Calculated properties

[r²SCAN+U] CuNiCr2O8 (space group C2/m), (112) surface, ending in O over 2 O, O and Cr, from the bulk band edges: VBM depth below vacuum = 7.25 eV
[HSE06] Mg3Ga2S6 (space group R3), (11-20) surface, ending in Ga2S3 over S, from the bulk band edges: VBM depth below vacuum = 7.01 eV
[r²SCAN+rVV10] GaIn3Sb4 (001) (space group I-42m), terminated by a half-occupied layer of In over 2 Sb, from the bulk band edges: VBM depth below vacuum = 4.42 eV
[HSE06] Ge7Si25 (110) (space group P1), terminated by GeSi7 over 8 Si, from the bulk band edges: VBM depth below vacuum = 5.13 eV
[r²SCAN+rVV10] C4H3KN2O4 (100) (space group C2/c), terminated by 4 N over OH, from the bulk band edges: VBM depth below vacuum = 6.56 eV
[HSE06] K2MnP2S6 (space group P21/c), (011) surface, ending in KS2 over K, from the bulk band edges: VBM depth below vacuum = 5.60 eV
[HSE06] Ge2O3F2 (110) (space group P-1), terminated by a half-occupied layer of F over GeF, from the bulk band edges: VBM depth below vacuum = 8.79 eV
[HSE06] MgS (space group R3m), (01-12) surface, ending in half a plane of Mg over S, Mg and S, from the bulk band edges: VBM depth below vacuum = 7.24 eV
[r²SCAN] melilite-type MgSr2Ge2O7 (100), terminated by O over Sr, from the bulk band edges: VBM depth below vacuum = 7.68 eV
[HSE06] BaCuP2O7 (space group P-1), (001) surface, ending in BaO over PO2, from the bulk band edges: VBM depth below vacuum = 6.98 eV
[r²SCAN+U] wilhelmkleinite (ZnFe2As2O10H2), (011)-oriented surface, terminated by 0.5 H (out of OH) over a half-occupied layer of O, a half-occupied layer of Zn, a half-occupied layer of O, OH0.5 (out of OH), FeO, H, O, O, As, O, O, O, Fe and O, from the bulk band edges: VBM depth below vacuum = 7.19 eV
[HSE06] C14H18Cu2N2O14 (01-1) (space group P-1), terminated by H (out of HO) over HO, 2 H, 2 H, O (out of HO) and H, from the bulk band edges: VBM depth below vacuum = 7.11 eV